Calculated properties

We ran HISS on a vacancy of Ga in InGaZnO4 (space group P2/m) (with its cations ordered, net spin 0 μB at charge -1 and 1 μB at charge -2, in a metastable form at charge -1) (remark: one charge is never the lowest (negative U); the same atoms are lower as another defect; a lower electronic state was found; one charge would lose its carrier to a band) and found that its total mass-weighted distortion ΔQ (-1/-2) is 3.79 amu^½ Å and its largest single-atom relaxation between charge states -1 and -2 is 0.20 Å.
We ran r2SCAN on Au on Si's site next to In on Si's site in diamond cubic Si (space group Fd-3m) (net spin 1 μB at charge +1 and 2 μB at charge 0) (remark: the spin is unsure; depends on the cell's size) and found that its total mass-weighted distortion ΔQ (+1/0) is 0.94 amu^½ Å and its largest single-atom relaxation between charge states +1 and 0 is 0.05 Å.
When an interstitial N atom next to an interstitial H atom (N(i)–H(i)) in monoclinic hafnium(IV) oxide (space group P2_1/c, monoclinic) (spin magnetic moments of 1 and 0 μB in charge states -1 and -2, respectively, metastable in charge state -2) is calculated with HSE06 (remark: one charge is never the lowest (negative U); the same atoms are lower as another defect), the total mass-weighted distortion ΔQ (-1/-2) is 3.88 amu^½ Å and the largest single-atom relaxation between charge states -1 and -2 is 0.28 Å.
When a S atom occupying a N lattice site (S(N)) in beta-trisilicon tetranitride (N site with Si coordination number 3 and average bond distance 1.73 Å, supercell moment 0 μB for charge +1, 1 μB for charge 0) is calculated with HSE06 (remark: one charge is never the lowest (negative U)), the total mass-weighted distortion ΔQ (+1/0) is 4.84 amu^½ Å and the largest single-atom relaxation between charge states +1 and 0 is 0.84 Å.
We ran DD-r2SCAN on an interstitial H atom (H(i)) in aluminium nitride (N↑ − N↓ equivalent to 1 μB at q = 0 and 0 μB at q = -1) (remark: one charge is never the lowest (negative U)) and found that its total mass-weighted distortion ΔQ (0/-1) is 1.56 amu^½ Å and its largest single-atom relaxation between charge states 0 and -1 is 0.23 Å.
When Au on Si's site in alpha-quartz SiO2 (space group P3221) (net spin 2 μB at charge +1 and 1 μB at charge 0) is calculated with HISS, the total mass-weighted distortion ΔQ (+1/0) is 2.72 amu^½ Å and the largest single-atom relaxation between charge states +1 and 0 is 0.27 Å.
When a Ga self-interstitial (Ga(i)) in gallium mononitride (N↑ − N↓ equivalent to 0 μB at q = +3 and 1 μB at q = +2) is calculated with HSE06, the total mass-weighted distortion ΔQ (+3/+2) is 2.92 amu^½ Å and the largest single-atom relaxation between charge states +3 and +2 is 0.17 Å.
We ran HSE06 on a Sc atom occupying a Si lattice site (Sc(Si)) in 4H-carborundum (Si(k) site, total magnetization 1 μ_B (q = 0) and 0 μ_B (q = -1)) and found that its total mass-weighted distortion ΔQ (0/-1) is 1.08 amu^½ Å and its largest single-atom relaxation between charge states 0 and -1 is 0.14 Å.